Calculated properties

RPBE run on Σ37 (610)[001] symmetric tilt grain boundary in CsCl-type NiAl (remark: not checked against measurements) finished: GBE (grain boundary energy) = 0.904 J m⁻²
PBEsol run on Σ53 (720)[001] symmetric tilt grain boundary in fcc Al (remark: the same calculation in r2SCAN missed its lab check) finished: GBE (grain boundary energy) = 0.569 J m⁻²
r²SCAN run on (314̄3) twin boundary in hexagonal close-packed ruthenium (remark: this method missed its lab check) finished: grain boundary energy (γ_gb) = 2.057 J m⁻², interfacial excess volume per unit area = 0.28 Å
r²SCAN run on Σ7 (111) twist grain boundary in fcc Rh (remark: this method missed its lab check) finished: grain boundary energy (γ_gb) = 0.679 J m⁻², interfacial excess volume per unit area = 0.10 Å
RPBE run on asymmetric 40.5° grain boundary (5 -14 3)/(-5 -13 6) (Σ23) in bcc W (remark: not checked against measurements) finished: grain boundary energy (γ_gb) = 2.45 J m⁻²
PBEsol run on asymmetric 61.9° grain boundary (1 -5 5)/(-7 -1 1) (Σ17) in fcc Cu (remark: not checked against measurements) finished: grain boundary energy (γ_gb) = 0.67 J m⁻²
r²SCAN run on the asymmetric 35.4° grain boundary (1 -4 1)/(-11 -4 5) (Σ27) in CsCl-type OsAl (remark: not checked against measurements) finished: grain boundary energy (γ_gb) = 1.72 J m⁻²
RPBE run on asymmetric 41.0° grain boundary (1 -11 7)/(3 -3 1) (Σ57) in CsCl-type RuAl (remark: not checked against measurements) finished: grain boundary energy (γ_gb) = 1.61 J m⁻²
RPBE run on (314̄4) twin in hcp Zr (remark: the same calculation in r2SCAN missed its lab check; a lower structure may exist; may depend on the cell's size; the boundary is a wide layer) finished: GBE (grain boundary energy) = 0.668 J m⁻²
r²SCAN run on asymmetric 48.6° grain boundary (2 -5 0)/(-14 -1 8) (Σ87) in fcc Ir (remark: not checked against measurements) finished: grain boundary energy (γ_gb) = 2 J m⁻²
HSE06 run on Σ99 (771)[1-10] symmetric tilt grain boundary in diamond-cubic C (remark: not checked against measurements; a lower structure may exist) finished: GBE (grain boundary energy) = 2.534 J m⁻²
PBEsol run on Σ5 (310)[001] symmetric tilt grain boundary in fluorite NiSi2 (remark: not checked against measurements) finished: GBE (grain boundary energy) = 0.838 J m⁻²
r²SCAN run on Σ51 (551)[1-10] symmetric tilt grain boundary in bcc Mo (remark: this method missed its lab check) finished: grain boundary energy (γ_gb) = 1.795 J m⁻², interfacial excess volume per unit area = 0.21 Å
r²SCAN run on Σ3 (110)/(114)[1-10] asymmetric tilt grain boundary in rock-salt TaC (remark: not checked against measurements) finished: grain boundary energy (γ_gb) = 1.518 J m⁻², interfacial excess volume per unit area = 0.10 Å
RPBE run on Σ13 (320)[001] symmetric tilt grain boundary in β-Sn (remark: the same calculation in r2SCAN missed its lab check; may depend on the cell's size) finished: GBE (grain boundary energy) = 0.166 J m⁻²
RPBE run on Σ7 (321)[-111] symmetric tilt grain boundary in CsCl-type IrAl (remark: not checked against measurements) finished: GBE (grain boundary energy) = 0.992 J m⁻²
PBEsol run on the asymmetric 45° grain boundary (-3 0 -1)/(5 -3 4) in C11b MoSi2 (remark: not checked against measurements) finished: grain boundary energy (γ_gb) = 2.07 J m⁻²
r²SCAN run on bcc Ta Σ3[11̄0](772̄)/(1 1 10) ATGB (remark: this method missed its lab check) finished: grain boundary energy (γ_gb) = 1.065 J m⁻², interfacial excess volume per unit area = 0.12 Å
RPBE run on Σ59 (553)[1-10] symmetric tilt grain boundary in rock-salt TiC (remark: not checked against measurements) finished: GBE (grain boundary energy) = 2.128 J m⁻²
HSE06 run on the Σ5 (430)/(100)[001] asymmetric tilt grain boundary in rock-salt MgO (remark: not checked against measurements) finished: GBE (grain boundary energy) = 1.694 J m⁻²
r²SCAN run on Σ3 [11̄0] asymmetric tilt CSL boundary joining the (221̄) and (001) planes in diamond-cubic germanium (remark: not checked against measurements) finished: GBE (grain boundary energy) = 0.549 J m⁻², grain boundary excess volume per unit area = 0.13 Å
PBEsol run on Σ25 (534)[11-2] symmetric tilt grain boundary in rock-salt TiN (remark: not checked against measurements) finished: GBE (grain boundary energy) = 2.563 J m⁻²
HSE06 run on (312) twin boundary in rutile SnO2 (remark: not checked against measurements; a lower structure may exist; may depend on the cell's size) finished: GBE (grain boundary energy) = 2.010 J m⁻²
HSE06 run on Σ51 (551)[1-10] symmetric tilt grain boundary in diamond-cubic Si (remark: not checked against measurements) finished: GBE (grain boundary energy) = 0.496 J m⁻²